Computed values

Within r2SCAN, CaY5Se6 [No. 12] is found to have a minimum interatomic distance of 2.882 Å.
the CaLaAgTe3 (110) surface [No. 11] (7.7 Å film) was studied in optB86b-vdW, where its E_vac − E_CBM equals 3.45 eV.
Within vdW-DF3-opt2, the SrAg2GaSn (010) surface [No. 44] (9.0 Å film) is found to have an electronic DOS in a window of about ±0.2 eV centered on the Fermi energy of 0.591 states/eV per atom.
Cs2MgCrH6 [No. 164] was studied in PBEsol+SOC, where its highest spin moment of any atom equals 1.920 μB and its max. abs. orbital moment on a single atom equals 0.030 μB.
Mg3La2YZn6In3 [No. 22] was studied in MACE-MPA-0 (machine-learned potential), where its G_Hill equals 32.71 GPa, its Young's modulus (Voigt–Reuss–Hill average) equals 82.96 GPa, its maximum zone-centre phonon frequency ω_max of the modelled cell equals 244.8 cm⁻¹, its mixing enthalpy with respect to F222 MgLaZn2In and F222 MgYZn2In equals 0.955 meV atom⁻¹, its Poisson's ratio from the Hill-averaged bulk and shear moduli equals 0.268 and its polycrystalline P-wave velocity equals 4.214 km/s.
the Rb2NbO3F (100) surface [No. 107] (4.0 Å film) was studied in PBEsol, where its VBM depth below vacuum equals 4.59 eV.
A slab model of the (11-20) surface of MnFe2Co (about 7 Å thick, with Ni for the outermost Mn) was studied in PBEsol (remark: doubtful), where its net magnetization equals 1.05 μ_B/atom.
Within HSE06, Y6PtIn2 [No. 189] is found to have an electronic DOS in a window of about ±0.4 eV centered on the Fermi energy of 0.992 states/eV per atom.
Hf6MnVN2 [No. 38] was studied in r2SCAN, where its electronic DOS in a window of about ±0.4 eV centered on the Fermi energy equals 0.580 states/eV per atom, its DOS spin polarization near EF equals -14.18 %, its G_Hill equals 89.97 GPa, its Young's modulus (Voigt–Reuss–Hill average) equals 224.2 GPa, its highest spin moment of any atom equals 3.667 μB and its Poisson's ratio from the Hill-averaged bulk and shear moduli equals 0.246.
A (11-20) film of Li2TlAsI6 (about 11 Å thick (on the ordered crystal's own axes)) was studied in LDA, where its E_vac − E_CBM equals 4.65 eV.
A neutral fluorine-site vacancy (v(F)) (site 3 of 6) in NiV2F12 [No. 2] (45-atom cell) was studied in r2SCAN+rVV10 (remark: doubtful: a label or description may not fit the structure that was computed), where its average nearest-neighbor outward relaxation at the defect site equals -0.064 Å and its largest host-atom relaxation distance equals 2.404 Å.
A magnesium-for-indium substitution (MgIn) in Ta3In [No. 223] (1 in 8) was studied in MACE-MPA-0 (machine-learned potential), where its substitution energy equals 0.45 eV.
Within HSE06, a neutral silicon-site vacancy (VSi) in SrMgPt2Si2 [No. 164] (54-atom cell, from the pure elements) (remark: doubtful: it includes the strain energy of another functional's geometry) is found to have a formation enthalpy of 1.34 eV.
Within SG4, the (10-10) surface of Sc3Pd2Ni [P-3m1] (7.9 Å film) is found to have an electronic DOS in a window of about ±0.2 eV centered on the Fermi energy of 0.890 states/eV per atom.
Within HLE17, a sheet of PbAt2 [R-3m] (2 layers) is found to have a VBM depth below vacuum of 7.21 eV.
A two-dimensional (2D) nanosheet of Te2O3F2 [No. 2] (2 layers) was studied in HISS+SOC, where its E_vac − E_CBM equals 3.14 eV.